At the r²SCAN level, a Pd5In3 contact on CdZnTe2(110) shows a specific interface energy γ_i of 0.63 J/m². At the r²SCAN level, a NbGa3 contact on boron phosphide (110) shows a specific interface energy γ_i of 1.76 J/m². According to r²SCAN, a MoIr contact on zinc oxide (10-10) has a specific interface energy γ_i of 2.18 J/m². At the r²SCAN level, a niobium monoboride contact on In2AsP(001) shows a specific interface energy γ_i of 1.26 J/m².